Formula; Case; Functional; Remark; Result
amorphous oxide with a metal composition of In:Ga:Zn = 1:1:2; "O vacancy holding two H (charge +1; as two H on metals; the missing O was bonded to 1 Ga and 2 Zn; nearest metals Ga at 1.9 Å, Zn at 2.0 Å, Zn at 2.2 Å, Zn at 3.2 Å and Ga at 3.3 Å)"; LAK on r2SCAN geometries; "not checked against measurements; a learned potential made the glass; the structure isn't a minimum in HSE06; this form is never the stable one in HSE06"; "square root of the second central moment of the full EPR spectrum due to In, Ga and H hyperfine interactions 13.1 mT; root-mean-square width of the entire electron spin resonance spectrum arising from indium, gallium and hydrogen hyperfine interactions (neglecting the nucleus that broadens it most) 6.2 mT; effective fraction of the ~160-atom cell over which the spin is delocalised (participation ratio) 0.076"
GeF + H⁻ channel of DEA to gaseous GeHF; -; r2SCAN-D4//ωB97X-D3(BJ); not checked against measurements; thermodynamic energy threshold E_thr at 0 K 2.08 eV